1. Ta4B3Sn in #194: DFT (r2SCAN) density of states within about 0.4 eV of the Fermi energy 0.238 states/eV per atom
2. Sc3Hf5N8 in #166, neutral Hf-on-Sc antisite, 32-atom simulation cell, with respect to the elemental phases: mBEEF (remark: doubtful: it includes the strain energy of another functional's geometry) defect formation enthalpy ΔHf 0.8 eV
3. hexagonal Nb5Ge3, neutral O interstitial, Ge-rich case, periodic cell with 32 atoms: DFT (LDA) (remark: doubtful: it includes the strain energy of another functional's geometry) defect formation enthalpy ΔHf -5.1 eV
4. Nb3B2 in P4/mbm, S substituting for B, 1 in 12: DFT (r2SCAN) substitution energy E_sub 0.1 eV
5. Fr2MoOCl5 in I4mm: HSE06+SOC calculated largest eigenvalue gap in the neighborhood of the Fermi level 2.709 eV, calculated E_LUMO − E_HOMO 2.709 eV, largest atomic spin magnetic moment 0.903 μ_B, largest single-atom μ_orb (magnitude) 0.043 μ_B
6. RuPdAs in F-43m, (110) surface, 6.1 Å film: hybrid DFT (HSE06) WF 4.9 eV
7. Zr2TiSe3Te3 in Cm, Bi substituting for Se (next to 3 Zr), 1 in 9: MS0 density of states within about 0.4 eV of the Fermi energy 0.297 states/eV per atom
8. Mg2Ge in #157, neutral Ge monovacancy (site 2 of 2), 27-site supercell: SCAN density of states within about 0.4 eV of the Fermi energy 0.268 states/eV per atom